Computed values

- CrAg3Se4 (P-43m): r²SCAN net magnetic moment 0.1 μB/atom
- gallium(II) bromide (C2/m), at 6 GPa: r2SCAN+rVV10 onset of strong absorption (10 per μm) 3.486 eV, reflectance at 589 nm 16.45 %, refractive index at 589 nm 2.365, extinction coefficient at 589 nm 0.000, refractive index at 193 nm 2.161, extinction coefficient at 193 nm 1.132
- AuVF6 (R-3), +3% uniaxial strain along [0001], other dimensions held: GW (G0W0@PBEsol) calculated band gap 2.6 eV
- ZrMoW (Imma): PET-OMAD-S (machine-learned potential) formation energy -0.1 eV/atom